Simulation summary

| Compound | Space group | Functional | Bulk modulus K [GPa] |
|---|---|---|---|
| LaCo2Cu3 | Cmmm | r2SCAN | 112 |